transition-state theory on rev-vdW-DF2//r2SCAN+rVV10 run on amorphous TiO2 with 4.1 OH/nm², reaction TiCl4 → TiCl3* + Cl*, 1.46 nm² supercell, gas pressure 10 Pa (remark: this method missed its lab check on sticking probabilities; one patch of a glass that a learned potential made; the adsorbed molecule has a nearly broken bond; with estimated vibrations) finished: log10(k/s⁻¹) from the adsorbed state at 250 °C = 8.7
transition-state theory on optB88-vdW//r2SCAN+rVV10 run on amorphous HfO2 with 6.7 OH/nm², reaction O-[C3H9Si]* + Hf(NEtMe)4 → O-Hf(NEtMe)3* + [C3H9Si]NEtMe (Hf(NEtMe)4 = tetrakis(ethylmethylamido)hafnium) at a full inhibitor layer of (dimethylamino)trimethylsilane (bound by SiMe3(NMe2) + H* → SiC3H9* + C2H7N; 2.5 per nm²), 1.19 nm² supercell, gas pressure 10 Pa (remark: not checked against measurements; one patch of a glass that a learned potential made; with estimated vibrations) finished: log10(k/s⁻¹) from the adsorbed state at 250 °C = -18.4
transition-state theory on optB88-vdW//r2SCAN+rVV10 run on bare Cu(111), reaction [C5H7O2]* + Hf(OiPr)4 → OiPr* + [C5H7O2]Hf(OiPr)3* (Hf(OiPr)4 = tetraisopropoxohafnium) at a full inhibitor layer of acetylacetone (enol) (bound by Hacac → C5H7O2* + ½ H2; 2.7 per nm²), 1.48 nm² cell, gas at 10 Pa (remark: not checked against measurements; an unconfirmed saddle; with estimated vibrations) finished: log10(k/s⁻¹) from the adsorbed state at 250 °C = 5.5
transition-state theory on rev-vdW-DF2//r2SCAN+rVV10 run on bare Ru(0001), reaction Hf(NMe2)4 → Hf(NMe2)3* + NMe2* (Hf(NMe2)4 = tetrakis(dimethylamido)hafnium) at a full inhibitor layer of hexanethiol (bound by HexSH → C6H13S* + ½ H2; 5.7 per nm²), less one molecule per cell,, 1.57 nm² cell, gas at 10 Pa (remark: not checked against measurements; a structure isn't fully relaxed; from a constrained structure, not a true saddle; with estimated vibrations) finished: log10(k/s⁻¹) from the adsorbed state at 250 °C = -56.9
transition-state theory on rev-vdW-DF2//r2SCAN+rVV10 run on clean W(110), reaction Mo(CO)6 → Mo(CO)6* (between the inhibitors) at a full inhibitor layer of (dimethylamino)trimethylsilane (bound by SiMe3(NMe2) → SiC5H14N* + ½ H2; 2.0 per nm²), 1.48 nm² supercell, gas pressure 10 Pa (remark: not checked against measurements; from a constrained structure, not a true saddle; the inhibitors move aside, over an unknown barrier; the top may be a constrained point on the way into the layer; with estimated vibrations) finished: log10(k/s⁻¹) from the adsorbed state at 250 °C = 9.2
transition-state theory on rev-vdW-DF2//r2SCAN+rVV10 run on amorphous Al2O3 with 7.2 OH per nm², reaction O-H* + WF6 → O-WF5* + HF at a full inhibitor layer of aniline (bound by aniline + OH* → C6H6N* + H2O; 4.5 per nm²), less one molecule per cell,, 1.11 nm² cell, gas at 10 Pa (remark: not checked against measurements; from a constrained structure, not a true saddle; one patch of a glass that a learned potential made; the slab has a lower form; the true top may be higher; with estimated vibrations) finished: log10(k/s⁻¹) from the adsorbed state at 400 °C = 0.9
transition-state theory on optB88-vdW//r2SCAN+rVV10 run on a-Si3N4 surface bearing 4.3 NH2 groups and 4.3 NH groups per nm², reaction Ru(tmm)(CO)3 → Ru(tmm)(CO)2* + CO (Ru(tmm)(CO)3 = tricarbonyl(trimethylenemethane)ruthenium) at a full inhibitor layer of HCOOH (bound by HCOOH + NH2* → CHO2* + NH3; 4.3 per nm²), less one molecule per cell,, 1.16 nm² supercell, gas pressure 10 Pa (remark: not checked against measurements; an unconfirmed saddle; its edge-sharing tetrahedra may be unusually reactive; one patch of a glass that a learned potential made; the slab has a lower form; with estimated vibrations) finished: log10(k/s⁻¹) from the adsorbed state at 250 °C = -1.3
transition-state theory on optB88-vdW//r2SCAN+rVV10 run on amorphous SiO2 dried to 1.4 free OH per nm², with strained Si atoms exposed, reaction Ru(tmm)(CO)3 → Ru(tmm)(CO)2* + CO (Ru(tmm)(CO)3 = tricarbonyl(trimethylenemethane)ruthenium) at a full inhibitor layer of aniline (bound by aniline → C6H6N* + H*; 1.4 per nm²), less one molecule per cell,, 1.45 nm² supercell, gas pressure 10 Pa (remark: not checked against measurements; an unconfirmed saddle; one patch of a glass that a learned potential made; the slab has a lower form; with estimated vibrations) finished: log10(k/s⁻¹) from the adsorbed state at 250 °C = -3.7
transition-state theory on rev-vdW-DF2//r2SCAN+rVV10 run on clean (100)-oriented TiN surface, reaction HfCp(NMe2)3 → C11H22HfN3* + H* (by C-H scission, with the H going to the surface's N; HfCp(NMe2)3 = (cyclopentadienyl)tris(dimethylamido)hafnium), 1.16 nm² supercell, gas pressure 10 Pa (remark: this method missed its lab check on sticking probabilities; crowded by its periodic images; with estimated vibrations) finished: log10(k/s⁻¹) from the adsorbed state at 250 °C = 1.4
transition-state theory on optB88-vdW//r2SCAN+rVV10 run on clean Mo(110), reaction Mo(NtBu)2(NMe2)2 → Mo(NtBu)(NMe2)2* + NtBu* (Mo(NtBu)2(NMe2)2 = bis(tert-butylimido)bis(dimethylamido)molybdenum) at a full inhibitor layer of trimethoxy(propyl)silane (bound by Si(nPr)(OMe)3 → SiC5H13O2* + CH2O* + ½ H2; 2.0 per nm²), less one molecule per cell,, 1.54 nm² supercell, gas pressure 10 Pa (remark: not checked against measurements; a structure isn't fully relaxed; from a constrained structure, not a true saddle; the inhibitors move aside, over an unknown barrier; the top may be a constrained point on the way into the layer; with estimated vibrations) finished: log10(k/s⁻¹) from the adsorbed state at 250 °C = -33.1